Simulation summary

Crystal	Space group	Functional	Result
Br1 F6 Na1	R$\bar{3}$	r2SCAN + spin-orbit coupling	valence-band spin splitting 0.00 meV; linear-in-k valence-band spin-splitting parameter 0.00 eV Å; Δ$_{SO}$ (conduction band) 0.45 eV; conduction-band spin splitting Δ$_{c}$ 0.00 meV; spin-splitting strength α in the conduction band 0.00 eV Å
Ge2 In6 O9 Pt1	Fm$\bar{3}$m	r2SCAN + spin-orbit coupling	valence-band spin splitting 0.00 meV; linear-in-k valence-band spin-splitting parameter 0.00 eV Å; conduction-band spin splitting Δ$_{c}$ 0.00 meV; spin-splitting strength α in the conduction band 0.00 eV Å
As1 Cu1 Ga2 Se2	I$\bar{4}$m2	r2SCAN + spin-orbit coupling	valence-band spin splitting 1 meV; linear-in-k valence-band spin-splitting parameter 0.28 eV Å; conduction-band spin splitting Δ$_{c}$ 1 meV; spin-splitting strength α in the conduction band 0.36 eV Å
C$_{4}$H$_{6}$FN$_{3}$Zn	I$\bar{4}$2d	r2SCAN + spin-orbit coupling	valence-band spin splitting 0.00 meV; conduction-band spin splitting Δ$_{c}$ 0.00 meV
BaCeO3	Pnma	r2SCAN + spin-orbit coupling	valence-band spin splitting 0.00 meV; linear-in-k valence-band spin-splitting parameter 0.00 eV Å; conduction-band spin splitting Δ$_{c}$ 0.00 meV; spin-splitting strength α in the conduction band 0.00 eV Å
Ga1 O6 Sb1 Sr2	P2$_{1}$/c	r2SCAN + spin-orbit coupling	valence-band spin splitting 0.00 meV; linear-in-k valence-band spin-splitting parameter 0.00 eV Å; conduction-band spin splitting Δ$_{c}$ 0.00 meV; spin-splitting strength α in the conduction band 0.00 eV Å
Rb3La2YS6	C2/m	r2SCAN + spin-orbit coupling	valence-band spin splitting 0.00 meV; linear-in-k valence-band spin-splitting parameter 0.00 eV Å; conduction-band spin splitting Δ$_{c}$ 0.00 meV; spin-splitting strength α in the conduction band 0.00 eV Å
C$_{14}$H$_{14}$Cl$_{2}$Zr	C2/c	r2SCAN + spin-orbit coupling	valence-band spin splitting 0.00 meV; linear-in-k valence-band spin-splitting parameter 0.00 eV Å; conduction-band spin splitting Δ$_{c}$ 0.00 meV; spin-splitting strength α in the conduction band 0.00 eV Å